DFT results

| compound | system | theory | remark | quadrupole coupling C_Q of ⁷¹Ga [MHz] |
|---|---|---|---|---|
| amorphous InGaZnO4 | Ga atom (bonded to 4 O; 3.65 Å from the defect) at an O vacancy holding one H (charge -1; as H on metal; the missing O was bonded to 2 In and 1 Ga; nearest metals In at 1.9 Å, In at 2.5 Å, Ga at 3.1 Å, Ga at 3.7 Å and Ga at 3.8 Å) | LAK on r2SCAN geometries | such values missed their lab check; a learned potential made the glass; it may ionize in a larger cell; metals trap two of the electrons, and in HSE06 such forms are almost never as stable as charge +1 | -14.6 |